rev-vdW-DF2 gives the reaction Mo(PhEt)2* → Mo(PhEt)* + PhEt* on Mo(321) (PhEt: ethylbenzene) (remark: the barrier may be too low, as DFT didn't follow the whole path) a molybdenum-carbon distance in the activated complex (bond being broken) of 3.25 angstrom, a TS imaginary mode frequency with a frozen slab (absolute value) of 63 cm⁻¹, a net atomic Bader charges summed over the adsorbate in the transition state of -1.44 e and a ZPE correction to the forward barrier of 0.01 eV.